DFT results

With ωB97M-V//r2SCAN+rVV10, we obtain for the reaction AsH3(g) → AsH2* + H* (dissociative adsorption; AsH2 goes to the Ga atom and H to the As atom) at two top atoms that surface each other across a trough (bare Ga and bare As) on clean GaAs(110) (1.35 nm² cell) (remark: r2SCAN+rVV10 missed its lab check on barriers) a forward reaction barrier from the adsorbed state of 0.74 eV, a transition-state energy relative to the separated reactants of 0.07 eV and a reverse activation energy of 0.49 eV.
With transition-state theory on r2SCAN+rVV10, we obtain for MoO2Cl2 adsorbed on a full inhibitor layer of (diethylamino)trimethylsilane (bound by SiMe3(NEt2) + H* → SiC3H9* + C4H11N; 2.7 per nm²) on amorphous Al<sub>2</sub>O<sub>3</sub> with 7.2×10¹⁴ OH/cm² (1.11 nm² surface unit cell) (remark: not checked against measurements; one patch of a glass that a learned potential made; the slab has a lower form; with estimated vibrations) a log10 of the molecular desorption rate constant in s⁻¹ at 250 °C of 12.6.
With PBEsol, we obtain for tantalum-doped TiO<sub>2</sub> (anatase) with titanium vacancies (Ti sites per 16 f.u.: 4 substituted, 1 empty) (space group C2, fully optimized lattice, most stable atomic arrangement found) (remark: not checked against measurements) a frequency of the lowest optical mode at Γ in the 47-atom cell without LO-TO splitting of 27 cm-1 and a highest zone-centre optical phonon frequency in the 47-atom cell without LO-TO splitting of 1003 cm-1.
With r2SCAN-D4//ωB97X-D3(BJ), we obtain for the gas-phase DEA channel Ag(allyl) + e⁻ → allyl⁻ + Ag (remark: not checked against measurements) a thermochemical reaction threshold ΔE(0 K) of 0.82 eV.